| compound | system | functional | remark | gas-phase electronic part of the Gibbs energy barrier at 25 °C [kJ/mol] | continuum solvation part of the Gibbs energy barrier at 25 °C [kJ/mol] | zero-point part of the Gibbs energy barrier at 25 °C [kJ/mol] | thermal enthalpy part of the Gibbs energy barrier at 25 °C [kJ/mol] | entropic (-TΔS) part of the Gibbs energy barrier at 25 °C [kJ/mol] |
|---|---|---|---|---|---|---|---|---|
| the aqueous oxidation of the In-As bond of In(OH)2(H2O)-AsH2 (a cluster model of InAs) by Br2 | 3 further explicit waters, etchant at 1 mol/L, multistep oxidation | ωB97M-V/SMD//B3LYP-D4 | this method missed its lab check; another path, with a much lower barrier, may be taken instead; rough, as its top isn't a saddle; the metal has fewer neighbors than in many solids, so may react far more easily than its film; the metal may hold too few waters; ωB97M-V's barriers on metals are below measured ones | -152.8 | 86.5 | 14.8 | -5.6 | 69.5 |
| the aqueous cleavage of the Ge-H bond of GeH(SiH3)F-H (a cluster model of SiGe) by OH⁻ | 3 further explicit waters, etchant at 1 mol/L, associative path | ωB97M-V/SMD//B3LYP-D4 | this method missed its lab check; ωB97M-V's barriers for Ge and SiGe are far above those from measured etch rates | 115.3 | -8.1 | -9.4 | -1.6 | 2.4 |
| Ge-Sn bond breaking by H2O in the water-solvated GeF3-SnH3 cluster model of GeSn | associative pathway in pure water, 3 extra explicit H2O | ωB97M-V/SMD//B3LYP-D4 | this method missed its lab check | 150.6 | -29.1 | -0.6 | -5.8 | 56.7 |
| Ga(OH)2(H2O)–AsH2 + H3O⁺(aq) (Ga–As acid hydrolysis, GaAs cluster model) | 1 further explicit water, etchant at 1 mol/L, hydrolysis | ωB97M-V/SMD//B3LYP-D4 | this method missed its lab check; the metal has fewer neighbors than in many solids, so may react far more easily than its film; the metal may hold too few waters; with so few waters the separated reactants lie too high, so the etchant seems too reactive; ωB97M-V's barriers on metals are below measured ones | 196.3 | -105.7 | -16.1 | 0.7 | -2.2 |
| aqueous cleavage of the Si-O bond of Si(OH)2-O in the ring Si(OH)2O(Si(OH)2O)2 (a cluster model of strained SiO2) by HF | plus 3 explicit H2O, etchant conc. 1 M, proceeding associatively | ωB97M-V/SMD//B3LYP-D4 | this method missed its lab check | -0.7 | -32.3 | 17.0 | -7.0 | 68.7 |
| wet-etch step in which H3PO4 and H3O⁺ in water jointly break the Si-O bond of the SiO2 cluster model Si(OSiH3)3-OH | with 3 extra water molecules treated explicitly, 1 mol L⁻¹ preassembled etchant, via an associative pathway | ωB97M-V/SMD//B3LYP-D4 | this method missed its lab check | -57.6 | 51.6 | 2.2 | -2.5 | 65.7 |
| Si-O bond-breaking step in the wet etch of Si(OH)3-OHf(OH)3 (cluster model of Hf silicate) by aqueous F⁻ | plus 3 explicit H2O, etchant conc. 1 M, proceeding associatively | ωB97M-V/SMD//B3LYP-D4 | this method missed its lab check; the metal has fewer neighbors than in many solids, so may react far more easily than its film; the metal may hold too few waters; forms with a further bridge, which can be much lower, were left out | 74.6 | -11.0 | -2.0 | -0.9 | 2.5 |
| the aqueous cleavage of the Si-O bond of Si(OSiH3)(CH3)2-OSiH3 (a cluster model of a low-k organosilicate) by H3PO4 | 3 further explicit waters, etchant at 1 mol/L, direct path with no adduct | ωB97M-V/SMD//B3LYP-D4 | this method missed its lab check | -25.9 | 55.1 | 3.1 | -2.7 | 64.4 |
| the aqueous cleavage of the Ge-Ge bond of Ge(GeH3)(OH)2-GeH3 (a cluster model of germanium) by water (helped by NH3) | 3 further explicit waters, etchant at 1 mol/L, associative path | ωB97M-V/SMD//B3LYP-D4 | this method missed its lab check; ωB97M-V's barriers for Ge and SiGe are far above those from measured etch rates | 65.0 | -15.5 | -1.9 | -3.5 | 61.6 |
| aqueous cleavage of the Al-N bond of [Al(OH)3-NH2]⁻ (a cluster model of AlN in an alkali) by acid hydrolysis with H3O⁺ | 3 extra explicit H2O, [etchant] = 1 M, hydrolysis pathway | ωB97M-V/SMD//B3LYP-D4 | this method missed its lab check; the metal has fewer neighbors than in many solids, so may react far more easily than its film; the metal may hold too few waters; ωB97M-V's barriers on metals are below measured ones | 12.7 | 32.6 | -11.5 | 2.3 | -7.1 |
| the aqueous cleavage of the Ga-P bond of Ga(OH)2(H2O)-PH2 (a cluster model of GaP) by HBr | 3 further explicit waters, etchant at 1 mol/L, its parts already together, a path on which the metal first binds the new group | ωB97M-V/SMD//B3LYP-D4 | this method missed its lab check; the metal has fewer neighbors than in many solids, so may react far more easily than its film; the metal may hold too few waters; ωB97M-V's barriers on metals are below measured ones | 89.3 | -11.1 | -9.6 | -3.6 | 8.4 |
| aqueous Si-Ge scission with HF as the etching species (Si(GeH3)(OH)2-GeH3 cluster for SiGe) | plus 3 explicit H2O, etchant conc. 1 M, proceeding associatively | ωB97M-V/SMD//B3LYP-D4 | this method missed its lab check; ωB97M-V's barriers for Ge and SiGe are far above those from measured etch rates | 23.4 | -26.1 | 2.6 | -1.7 | 55.4 |